Ba2Rh2Si3Ge3 (C2), -1.5% uniaxial strain along [001] | PET-OMAD-S (machine-learned potential) | atomic volume 19.6 Å³/atom
tetragonal MoCuZn (P4mm, No. 99) | PET-OMAD-S (machine-learned potential) | lowest Γ-point phonon frequency excluding acoustic modes (imaginary reported as negative) 70.68 1/cm
tetragonal MgGa₂PbN₄ (I-42m, No. 121), lattice fixed to that of MgGa₂SnN₄ | vdW-DF-cx | theoretical direct band gap 0.834 eV
trigonal ordered Cd₀.₃₇₅Zn₀.₆₂₅O (P3m1, No. 156), lattice fixed to that of Mg₃Zn₅O₈ | HSE03 | theoretical VBM–CBM gap 0.88 eV
CrB-type TaB, -0.8% (001) biaxial strain | DFT (PBEsol) (remark: without LO-TO splitting) | highest-frequency Γ mode without LO–TO splitting 603 1/cm
tetragonal TlInCd₂F₄Cl₂ (I4mm, No. 107), P = 1 GPa | PET-OMat-S (machine-learned potential) | lowest Γ-point phonon frequency excluding acoustic modes (imaginary reported as negative) 45.09 1/cm
tetragonal ordered In₀.₂Al₀.₈N (I-4, No. 82) | r2SCAN meta-GGA | density ρ 4.307 g/cm^3 | mean NN distance 1.917 Å | lattice parameter along the a axis 7.082 Å | cell length c 4.501 Å | average distance from the N site to its 4 nearest neighbors 1.948 Å
MgMoNi2C (P4/mmm) | PET-OMat-S (machine-learned potential) | lowest Γ-point phonon frequency excluding acoustic modes (imaginary reported as negative) 90.79 1/cm
TiAl3-type VPd₃, +3% [100]/[001] shear strain | WC | density of states within about 0.2 eV of the Fermi energy 0.846 states/eV per atom | Fermi-surface average of vF 2.863 10⁵ m/s | spin polarisation of the electronic states near the Fermi level 30.11 % | maximum site-projected spin moment 0.503 μ_B
orthorhombic SeOF₂ (Pca2₁, No. 29) | HSE06+D3(BJ) (remark: without LO-TO splitting) | highest-frequency Γ mode without LO–TO splitting 988 1/cm
cubic ordered Mg₀.₂₅Cd₀.₇₅Se (P-43m, No. 215) | PBEsol+D3(BJ) (remark: doubtful: it includes the strain energy of another functional's geometry) | formation energy per atom -0.64 eV per atom
orthorhombic ordered Cd₀.₈Hg₀.₂S₀.₈Te₀.₂ (Imm2, No. 44) | HSE06 hybrid DFT | theoretical VBM–CBM gap 1.08 eV